Within r2SCAN, a neutral In-site vacancy in LiCuIn2Se4 (lithium copper indium selenide) (I-42m) (32-atom cell) is found to have a mean outward relaxation of the nearest neighbours around the defect of -0.159 angstrom and a displacement d_max of the most displaced host atom of 0.186 angstrom.

Within HSE06, the neutral Ga self-interstitial in Ba6GaSb2 (barium gallium antimonide) (P31m) (27-atom cell, from the pure elements) (remark: doubtful: it includes the strain energy of another functional's geometry) is found to have an E_f of -0.61 eV.

The (100) surface of Mg2CdSe2Te (Cmc21) (19.6 Å film) was studied in PBEsol+D3, where its VBM depth below vacuum equals 5.75 eV.

The (010) surface of K2Ti2O5 (C2/m) (3.8 Å film) was studied in HSE06, where its E_vac − E_CBM equals 0.77 eV.